First-principles data

ScZn2SbS5O [P1] | LDA (remark: doubtful: it includes the strain energy of another functional's geometry) | mixing energy relative to ScZn$_{2}$SbO$_{6}$ and ScZn$_{2}$SbS$_{6}$ in the R3 structure: 31.84 meV/atom